Calculated properties

AlAgGeSe₄ (space group I4̄, tetragonal) | r2SCAN+rVV10 | per-axis rms displacement of Ag atoms from equilibrium at 298 K: 0.158 Å | per-axis rms displacement of Al atoms from equilibrium at 298 K: 0.108 Å | per-axis rms displacement of Ge atoms from equilibrium at 298 K: 0.107 Å | per-axis rms displacement of Se atoms from equilibrium at 298 K: 0.116 Å
Mg(ClO4)2 (space group P21/c) | r2SCAN | per-axis rms displacement of Mg atoms from equilibrium at 298 K: 0.100 Å | per-axis rms displacement of Cl atoms from equilibrium at 298 K: 0.099 Å | per-axis rms displacement of O atoms from equilibrium at 298 K: 0.136 Å